Simulation summary

Task: estimate the PBEsol on HSE06 bands result for electron carriers in CdI2-type SnSe2.
Answer: phonon cutoff energy 31 meV

Q: What does r²SCAN with spin–orbit coupling give for electron carriers in InScSe2 [R3m] (remark: The undoped crystal's own electrons and holes change the coefficient by 10 μV/K or more up to 10¹⁹ per cm³ at 300 K, up to 10²⁰ at 600 K and up to 10²⁰ at 900 K, and the second set's often at heavier doping and lower temperature too. Those values hang on the gap, and on giving electrons and holes the same relaxation time. r2SCAN usually makes a gap too narrow. HSE06 gives these bands a gap of 0.36 eV)?
A: The thermoelectric power at 900 K and a carrier density of 1e+18 cm⁻³ is -2 μV K⁻¹, the thermoelectric power at 900 K and a carrier density of 1e+19 cm⁻³ is -22 μV K⁻¹, the thermoelectric power at 900 K and a carrier density of 1e+20 cm⁻³ is -160 μV K⁻¹ and the thermoelectric power at 900 K and a carrier density of 1e+21 cm⁻³ is -120 μV K⁻¹.